PBEsol on r²SCAN geometries predicts that iridium diffusion via vacancies in TaSi2 in P6222, hexagonal (substitutional on the Si site, paired with V_Si) (remark: the same calculation in r2SCAN missed its lab check) has an activation energy of diffusion at a fixed vacancy concentration of 0.66 eV.
optB86b-vdW on r²SCAN geometries predicts that zirconium diffusion via vacancies in RhAl in Pm-3m, cubic (substitutional on the Al site, paired with V_Al) (remark: the same calculation in r2SCAN missed its lab check) has an activation energy of diffusion at a fixed vacancy concentration of 2.18 eV.
r2SCAN predicts that scandium diffusion via vacancies in TaN in P-62m, hexagonal (substitutional on the Ta site, paired with V_Ta) (remark: this method missed its lab check; may not be converged with the cell's size) has an activation energy of diffusion at a fixed vacancy concentration of 4.25 eV.
r2SCAN predicts that lanthanum diffusion via vacancies in PtAl2 in Fm-3m, cubic (substitutional on the Al site, paired with V_Al) (remark: this method missed its lab check; may not be converged with the cell's size) has an activation energy of diffusion at a fixed vacancy concentration of -0.11 eV.